DFT results

[PET-OMAD-S+D3(BJ) (machine-learned potential)] In₂Ga₂SSe₃ (space group Pm, No. 6), -3.6% isotropic strain within the (001) plane: elastic strain energy = 21.35 meV per atom, mean biaxial stress (tension positive) = -4.174 GPa
[MACE-MPA-0 (machine-learned potential)] Cr₈Ru (space group I4/mmm, No. 139), +3% isotropic strain within the (001) plane: elastic strain energy = 28.74 meV per atom, mean biaxial stress (tension positive) = 12.18 GPa
[r²SCAN] LaSn₂BiO₆ (space group R3̄, No. 148), ε_[112̄0] = +0.5%, uniaxial: elastic strain energy = 0.041 meV per atom, σ (uniaxial, tension positive) = 0.274 GPa
[MACE-MPA-0 (machine-learned potential)] ilmenite-type zinc metatitanate (space group R3̄, No. 148), +3% isotropic strain within the (0001) plane: elastic strain energy = 21.80 meV per atom, mean biaxial stress (tension positive) = 10.60 GPa
[LDA] InGaSSe (space group R3m, No. 160), ε_biax = +1.6% in the (0001) plane, all other strains zero: elastic strain energy = 4.429 meV per atom, mean biaxial stress (tension positive) = 1.759 GPa
[GGA-PBEsol] anticotunnite lithium oxide, ε_[001] = +1.5%, uniaxial: elastic strain energy = 0.506 meV per atom, σ (uniaxial, tension positive) = 1.980 GPa
[MACE-MPA-0+D3(BJ) (machine-learned potential)] rock-salt yttrium nitride (space group Fm3̄m, No. 225), -1.6% isotropic strain within the (110) plane: elastic strain energy = 8.968 meV per atom, mean biaxial stress (tension positive) = -6.357 GPa
[OFR2] Sr₂Pt₄AgSb₃ (space group P4̄m2, No. 115), ε_[001] = -1.5%, uniaxial: elastic strain energy = 0.775 meV per atom, σ (uniaxial, tension positive) = -0.893 GPa
[GGA-PBEsol] B1 zinc oxide, ε_[001] = +1.5%, uniaxial: elastic strain energy = 0.714 meV per atom, σ (uniaxial, tension positive) = 2.013 GPa
[PET-OMat-S+D3(BJ) (machine-learned potential)] chalcopyrite AgAlS2 (space group I-42d), +2% biaxial strain in the (100) plane: elastic strain energy = 2.989 meV per atom, mean biaxial stress (tension positive) = 1.153 GPa
[GGA-PBEsol] BaPdS₂ (space group Cmcm, No. 63), -3% isotropic strain within the (001) plane: elastic strain energy = 17.00 meV per atom, mean biaxial stress (tension positive) = -3.813 GPa
[MACE-MPA-0 (machine-learned potential)] GdOH (space group R-3m), -1.5% biaxial strain in the (0001) plane: elastic strain energy = 3.954 meV per atom, mean biaxial stress (tension positive) = -3.255 GPa
[EAM (force field)] Pt₅Ni₄Co (space group P4/mmm, No. 123), +3.6% shear, axes [110] and [001]: elastic strain energy = 4.556 meV per atom, shear stress τ = 3.207 GPa
[PET-OMat-S (machine-learned potential)] ScCr₂Ge₂ (space group I4/mmm, No. 139), -1.5% isotropic strain within the (001) plane: elastic strain energy = 4.290 meV per atom, mean biaxial stress (tension positive) = -2.717 GPa
[SevenNet-0 (machine-learned potential)] TaWIr₆ (space group P6̄m2, No. 187), -2% isotropic strain within the (0001) plane: elastic strain energy = 16.19 meV per atom, mean biaxial stress (tension positive) = -8.925 GPa
[LAK] Ba₄PbSeI₂ (space group P2/m, No. 10), -4.5% isotropic strain within the (001) plane: elastic strain energy = 20.95 meV per atom, mean biaxial stress (tension positive) = -1.580 GPa
[GGA-PBEsol] Cd₃Be₂STe₄ (space group Cm, No. 8), +1.5% shear, axes [010] and [100]: elastic strain energy = 0.305 meV per atom, shear stress τ = 0.243 GPa
[optB88-vdW] HgInTeI (space group P3m1, No. 156), +1.6% isotropic strain within the (0001) plane: elastic strain energy = 2.447 meV per atom, mean biaxial stress (tension positive) = 0.608 GPa
[GGA-PBEsol] cesium iodate (space group R3m, No. 160), -2.4% isotropic strain within the (0001) plane: elastic strain energy = 4.953 meV per atom, mean biaxial stress (tension positive) = -1.652 GPa
[EAM (force field)] W₅Mo₇ (space group P2/m, No. 10), +1% isotropic strain within the (001) plane: elastic strain energy = 4.852 meV per atom, mean biaxial stress (tension positive) = 4.870 GPa
[PET-MAD-S 1.6 (machine-learned potential)] WIr₅ (space group Amm2, No. 38), -2.4% isotropic strain within the (100) plane: elastic strain energy = 31.46 meV per atom, mean biaxial stress (tension positive) = -15.60 GPa
[MACE-MPA-0 (machine-learned potential)] BaCr₂O₅ (space group Pmmn, No. 59), ε_[001] = +3%, uniaxial (remark: doubtful: this method may have relaxed the cell to another structure than the given one): elastic strain energy = 0.528 meV per atom, σ (uniaxial, tension positive) = 0.276 GPa
[LDA] monteponite (cadmium oxide), ε_[001] = +1.5%, uniaxial: elastic strain energy = 1.248 meV per atom, σ (uniaxial, tension positive) = 2.142 GPa
[GGA-PBEsol] WTiSn₂Se₈ (space group C2/m, No. 12), +0.5% isotropic strain within the (001) plane: elastic strain energy = 0.198 meV per atom, mean biaxial stress (tension positive) = 0.296 GPa